First-principles data

Q: What does rev-vdW-DF2 give for CH3I* → CH3* + I* on the Al-terminated NiAl(100) surface?
A: The dTS(C-I), breaking bond is 2.61 Å, the abs(ν_imag) at the TS, rigid slab is 265 1/cm, the net Bader charge on the adsorbate in the activated complex is -0.63 e and the zero-point energy correction to the forward activation energy is -0.06 eV.

Task: estimate the LAK on r2SCAN geometries result for wurtzite CdS (P6₃mc) containing 1.2×10²¹ cm⁻³ of Al on the Cd site (6.25% substitution) (neutral dopants in a periodic supercell, lattice constants fixed at the undoped r2SCAN+rVV10 values, without SOC) (remark: the same calculation in HSE06 missed its lab check).
Answer: rigid-band blue shift of the absorption edge of the undoped host at the same electron density 1.521 eV, Drude effective mass of the dopant-free host with as many conduction electrons, modelled with rigid bands 0.508 mₑ and unscreened Drude plasma frequency of the pure host with equivalent rigid-band electron doping 1.84 eV

Task: estimate the harmonic transition-state theory on r2SCAN+rVV10//rev-vdW-DF2 result for the reaction cyclo[C(CH3)(SiI2)CHCHCHCH]* → (MeCp)* + SiI2* on Sc/Si-terminated ScSi(010) (axes c < a < b) (remark: the same calculation in rev-vdW-DF2 missed its lab check on barriers; a pose with a barely broken bond is lower; the path may rise further; only an estimate, as no saddle converged; a reactant or product has no intact minimum; further bonds break past the saddle).
Answer: log10(k1/s⁻¹), forward step, T = 200 °C 8.0, log10(k1/s⁻¹), forward step, T = 300 °C 8.5 and log10(k1/s⁻¹), forward step, T = 400 °C 9.0

Task: estimate the HISS result for a pair made of an O atom occupying a N lattice site and the N vacancy in β-Si3N4 [P63/m, No. 176] (3-fold Si-coordinated N site (mean distance 1.73 Å) and 3-fold Si-coordinated N site (mean distance 1.74 Å), total magnetic moment 1 μB for q = -1 and 0 μB for q = -2) (remark: this method missed its lab check).
Answer: double acceptor level (−1/−2) above Ev 4.86 eV and double acceptor level (−1/−2) below Ec 1.77 eV

Q: What does r2SCAN+rVV10 give for an adsorbed In2 cluster on an α-cristobalite SiO2(101) slab with areal densities of 2.4 nm⁻² for OSi(CH3)3 and 2.4 nm⁻² for OH (most stable structure located, not reacted with the substrate) (remark: this method missed its lab check; may include a change of the surface itself; an atom lies within the surface; the flat form isn't level)?
A: The mean adsorption energy per atom relative to free atoms (positive = exothermic) is 0.98 eV.

Q: What does r2SCAN+rVV10 give for a neutral In atom on Si's site in 2×1-reconstructed, hydrogen-passivated silicon (001) surface under −3.0% epitaxial strain (in-plane supercell area of 2.22 nm²) (remark: its k-points omit Γ, so the gap may be too wide)?
A: The highest occupied level of the slab (with In in the third atomic layer (between the dimer rows), relative to vacuum) is -4.84 eV, the lowest unoccupied level of the slab (with In in the third atomic layer (between the dimer rows), relative to vacuum) is -4.62 eV, the highest occupied level of the slab (with In in the third atomic layer (under a dimer row), relative to vacuum) is -4.90 eV and the lowest unoccupied level of the slab (with In in the third atomic layer (under a dimer row), relative to vacuum) is -4.68 eV.

Task: estimate the HSE06 result for a pair made of an Al substitutional and a S substitutional in diamond-cubic Ge [Fd-3m, No. 227] (at the measured lattice, charge 0, spin 1/2, about C3v symmetry, nucleus: Ge with 4 Ge at 2.45 to 2.46 Å, 2.45 Å from the atom with the most spin, mean of 6 alike) (remark: the cell is far too small for this state; sensitive to the k-mesh; the isotropic part lacks core polarization).
Answer: ⁷³Ge A-tensor principal component with the smallest absolute value -4.83 MHz, intermediate-magnitude principal value of the ⁷³Ge hyperfine tensor -5.32 MHz and germanium-73 hyperfine interaction along the principal axis of strongest coupling -6.35 MHz

Task: estimate the optB88-vdW on rev-vdW-DF2 geometries result for an ordered monolayer of the aminosilane C14H16F17NSi (O-H* + R-SiMe2(NMe2) → O-SiMe2R* + HNMe2, R = 1H,1H,2H,2H-perfluorodecyl) on OH-terminated 4H-SiC(0001), one OH per outermost Si atom (surface density 2.04 molecules per nm², 1 in each cell) (remark: this kind of calculation missed its lab check; on the hexagonally stacked one of this polytype's two terraces; such changes were mostly too negative; the uncoated slab has two close forms, which differ in work function; the reference surface relaxed to a lower form).
Answer: change in work function after coating, taken as the vacuum-level step with band bending neglected 0.24 eV

Q: What does RPBE on r2SCAN+rVV10 geometries give for a shorted capacitor of wurtzite Al0.67Sc0.33N (0001) between Ti-ended TiN(111) electrodes (8 cation planes thick, ordered alloy with zigzag chains of the rarer cation, rock-salt TiN strained to fit the film, abrupt single-domain model, with Ta in place of the metal of the electrode's first plane at its top interface) (remark: not checked against measurements; the electrode is strained by up to 5.6%; an electrode reconstructed)?
A: The difference in average electron barrier height of the two interfaces (polarization up minus down) is -0.07 eV and the energy of the up-polarized state relative to the down-polarized state is -0.71 J/m2.

Q: What does r²SCAN give for an O atom (bonded to 4 In; 3.50 Å from the defect) at an O vacancy (charge +2; the missing O was bonded to 3 In; nearest metals In at 2.3 Å, In at 2.4 Å, In at 2.4 Å, In at 3.2 Å and In at 3.5 Å) in amorphous In-Zn mixed oxide with a molar In-to-Zn ratio of 5:1 (remark: not checked against measurements; a learned potential made the glass; without the cell's charged background, about 0.2 eV higher per unit of positive charge; with the core hole its sign may differ)?
A: The initial-state chemical shift of the O 1s binding energy from its mean in the defect-free film is 0.77 eV and the defect-induced initial-state shift in the O 1s binding energy of the same atom is 0.21 eV.

Q: What does r2SCAN ΔSCF on HSE06 geometries give for a Ga atom (bonded to 3 N at 1.85 to 1.87 Å; 2.4 Å from the defect's centre; 1.8 Å into the GaN from the interface at the N face (000-1) of GaN) at an N vacancy (charge +3; 0.9 Å into the GaN from the interface at the N face (000-1) of GaN) in a stack of Al2O3/GaN(0001) (remark: atoms' shifts narrowly missed their lab check; one small model of the interface; the glass has partly ordered; a final state kept from drawing electrons into an empty level)?
A: The Ga 2p core-level shift (CLS) referenced to the same atom in the defect-free cell is 1.93 eV.

Task: estimate the harmonic transition-state theory on optB88-vdW//rev-vdW-DF2 result for RuF5(ads) → RuF4(ads) + F(ads) over Si-precovered (14.4 per nm²) Ru/Si-terminated RuSi(110) of the CsCl type (in-plane cell area 0.97 nm²) (remark: the same calculation in rev-vdW-DF2 missed its lab check on clean surfaces' barriers; no saddle was found on the path; may be too fast, as any rise to the separated fragments isn't counted; further bonds break past the saddle).
Answer: base-10 logarithm of the reactive sticking coefficient at 300 °C 0.0

Task: estimate the harmonic transition-state theory on r2SCAN+rVV10//rev-vdW-DF2 result for the reaction Mo(C6H6)2* → Mo(cyclo[CCHCHCHCHCH])(C6H6)* + H* on Si-terminated tetragonal MoSi2(112) precovered with 6.1 Cl per nm² (1.65 nm² cell) (remark: the same calculation in rev-vdW-DF2 missed its lab check on clean surfaces' barriers; the surface itself rearranges; the layer rearranges into a higher form than its reference, and a lower one may exist; the search may have missed a lower arrangement of the layer; may include a further rebuilding of the surface; any barrier to entering the layer is left out; only an estimate, as no saddle converged; may be too fast, as any rise to the separated fragments isn't counted).
Answer: log10 of the reactive sticking probability at 300 °C, assuming no blocking by the layer -4.0

Q: What does HISS give for O-deficient site (V_O) with added N close to the a-La2O3/a-HfO2 interface (0.5 Å deep in a-HfO2, measured from interface 1) (remark: one site in one model; a lower structure may be missing; not checked against measurements)?
A: The nitrogen binding energy (positive when bound, relative to the free atom) for a midgap Fermi level in amorphous La2O3 is 3.64 eV.

Q: What does r²SCAN give for a pair made of an Al atom occupying a Zr lattice site and a W atom occupying a Hf lattice site in ZrHfO4 [Pc, No. 7] (polar orthorhombic phase, Hf and Zr in alternate (001) planes, charge +1, atom: Al with 6 O at 1.90 to 2.10 Å, part of the defect)?
A: The QTAIM atomic charge of Al in the ground state is 2.52 e.

Task: estimate the HSE06 result for Cl on O's site next to Si on Al's site in α-Al2O3 [R-3c] (charge -1, spin 1/2, about C1 symmetry, nucleus: O with 1 Si at 1.87 Å and 3 Al at 1.88 to 1.95 Å, 1.87 Å from the atom with the most spin).
Answer: Np↑ − Np↓ in the atom's PAW sphere 0.025 electrons

Task: estimate the r²SCAN result for one O atom captured by the Ta monovacancy in TaB2 [P6/mmm, No. 191] (Ta vacancy creation plus O insertion beside 2 B, chemical potentials set by O2 gas and pure tantalum) (remark: not checked against measurements; the real crystal is probably full of vacancies, unlike this ideal one).
Answer: E_sol (no ZPE) 0.64 eV and solution energy E_sol including zero-point energy 0.70 eV

Q: What does TASK give for missing O atom near the interface of a HfO2 film on GaN(0001) (3.7 Å into amorphous HfO2 from interface 1 (Ga face, (0001), of GaN), site bonded to 3 Hf) (remark: one site in one model; includes a wider rearrangement of the stack; not converged with the cell's size; a lower structure may be missing; the same calculation in HSE06 missed its lab check)?
A: The U_eff (q = +1) is 0.20 eV.

Q: What does rev-vdW-DF2 give for N(CH3)2-precovered Mo(110) (3.6 N(CH3)2 per nm²) with adsorbed Zn(C2H5)2 (in-plane cell area 1.12 nm²) (remark: the layer rearranges into a higher form than its reference, and a lower one may exist; an adsorbed state may be short-lived)?
A: The Bader charge on the adsorbate (net) is -0.48 e, the adsorbate-induced work function change is 0.30 eV and the top harmonic vibrational frequency of the adsorbed species is 3004 1/cm.

Task: estimate the HSE06-D3//r2SCAN+rVV10 result for NiCp2 adsorbed on Si(111), with one H on each top Si atom (intact molecule, surface coverage 0.87 nm^-2) (remark: not checked against measurements).
Answer: ΔE_ads (negative means binding) -0.48 eV

Q: What does ωB97M-V/SMD//B3LYP-D4 give for the aqueous cleavage of the Si-C bond of Si(OH)2F-CH2SiH3 (a cluster model of SiC or SiCO) by F⁻ with NH4⁺ (3 additional explicit water molecules, 1 M preassociated etchant, associative pathway) (remark: this method missed its lab check)?
A: The Gibbs free energy barrier at 25 °C (largest rise from the reactants or any preceding minimum) is 148.6 kJ mol⁻¹ and the common logarithm of the transition-state theory (TST) rate per bond per second with 1 molar pre-associated etchant at 25 °C is -13.2.

Q: What does r2SCAN+rVV10//rev-vdW-DF2 give for the surface reaction SiH4_ad → SiH3_ad + H_ad on Si-terminated NbSi2(10-12) in the presence of 16.9 coadsorbed Nb per nm² (in-plane cell area 1.53 nm²) (remark: not checked against measurements; the surface itself rearranges; the layer rearranges into a lower form than its reference; an adsorbed state may be short-lived; it may split as it lands; the layer is metastable)?
A: The energy change of the surface reaction, each species adsorbed on its own is -0.92 eV.

Task: estimate the harmonic transition-state theory on r2SCAN+rVV10//rev-vdW-DF2 result for the reaction Ir(CH2CHCHCH2)* + O* → Ir* + CH2CHCH(CH2)O* on Ir(100) (remark: the same calculation in rev-vdW-DF2 missed its lab check on barriers; the saddle is only one stage's, and another may be higher; DFT didn't follow the whole path).
Answer: 200 °C forward rate constant per site at unit coverages, log10(k/s⁻¹) -6.9, 300 °C forward rate constant per site at unit coverages, log10(k/s⁻¹) -3.6, 400 °C forward rate constant per site at unit coverages, log10(k/s⁻¹) -1.2 and log10 of the site-normalized backward rate constant in s⁻¹ at unit coverages, 300 °C 2.6

Task: estimate the optB88-vdW//rev-vdW-DF2 result for dissociation of Al(Me-amd)I2* into AlI2* and Me-amd* on Ni2Al3(10-11) with Al termination (Me-amd: N,N'-dimethylacetamidinate) (remark: the same calculation in rev-vdW-DF2 missed its lab check; an adsorbate has partly split; only an estimate, as no saddle converged).
Answer: activation energy from the adsorbed reactant 1.20 eV